DFT results

Compound & Symmetry & Case & Theory & Remark & Result \\
\hline
TiIr2Al8 & Immm & - & r²SCAN+SOC & doubtful: the average over energy may be far from the value at the Fermi level itself, and can even change the other way & DOS near E$_{F}$ (about ±0.4 eV) 0.313 states/eV per atom \\
Ag2 Cl3 Na1 & I4/mmm & - & PET-OMAD-S+D3(BJ) (machine-learned potential) & - & ΔE$_{f}$ -0.93 eV atom⁻¹ \\
VPt9Pd2 & P4/mmm & - & DFT (PBEsol) & - & DOS near E$_{F}$ (about ±0.4 eV) 1.298 states/eV per atom \\
Al6 As3 In1 P4 & R3m & - & N12 & - & calculated widest gap in the density of states around E$_{F}$ 1.393 eV; calculated HOMO-LUMO gap 1.393 eV \\
C4 Mo1 Ti2 V1 & R3m & Al$_\text{Ti}$ center (site 1 of 2), sublattice concentration 1/8 & r²SCAN+SOC & doubtful: the cells may differ in a second way, such as a distortion that only some of them made, so their differences needn't come from the stated change & DOS near E$_{F}$ (about ±0.4 eV) 0.323 states/eV per atom \\
Cu1 In3 La1 & Fmm2 & - & PBEsol+SOC & - & calculated bandgap 0.00 eV \\
Ag1 Al4 Pt3 Sr2 & P$\bar{4}$m2 & neutral Va$_\text{Sr}$ center, supercell size: 30 atoms & r²SCAN+SOC & - & DOS near E$_{F}$ (about ±0.4 eV) 0.465 states/eV per atom \\
C3 Si2 Ti1 & P3m1 & (11$\bar{2}$0) surface plane, 7.8 Å thick film & DFT (PBEsol) & - & surface energy per unit area 2.38 J m-2 \\